Simulation summary

IrZn (No. 12), nonmagnetic calculation | r²SCAN | formation energy: -0.2 eV atom⁻¹
BiScSnO6 (No. 102) | r²SCAN+rVV10 | formation energy: -2.1 eV atom⁻¹